We ran r2SCAN on carbon substituting for silicon at the Σ5 (310)[001] symmetric tilt grain boundary in fluorite NiSi$_2$ (solute at the Si site with the most free volume, 1 atom per 0.92 nm²) (remark: not checked against measurements) and found that its segregation energy from its most stable form, off the lattice sites beside an empty Si site, in bulk NiSi2 (negative if bound) is -2.12 eV.